DFT results

As₈P₈Te₄ (P1̄, no. 2) was studied in r²SCAN, where its total magnetic moment per atom equals 0.0 Bohr magnetons per atom.

Within r²SCAN, MgMnIrSn (F4̄3m, no. 216) is found to have a cell volume per atom of 16 Å^3/atom.

CdAs₂Te₄ (R3̄m, no. 166) was studied in r²SCAN, where its enthalpy of formation equals -0.1 eV/atom.

Within r²SCAN, Na₂SnGe₂O₇ (C2/c, no. 15) is found to have a total magnetic moment per atom of 0.0 Bohr magnetons per atom.

Within r²SCAN, Ac₆CoInGe (Immm, no. 71) is found to have a density ρ of 8.20 g/cm³, an energy relative to competing phases of 56 meV per atom, a crystal binding energy relative to isolated atoms of 3.89 eV/atom and a density of states at the Fermi level of 0.78 per eV per atom.

TlBiPo2 (R-3m) was studied in r2SCAN+rVV10, where its cell volume per atom equals 37 Å^3/atom.

NbTc₂Al (Fm3̄m, no. 225) was studied in r²SCAN, where its G equals 95 GPa and its tensile modulus equals 251 GPa.

BaYCuCoO5 (P4/nmm) was studied in r²SCAN, where its largest local moment equals 2.57 μ_B, its volume magnetization μ_0M equals 0.00 T and its energy change from FM to the most stable non-FM ordering equals -22 meV per magnetic atom.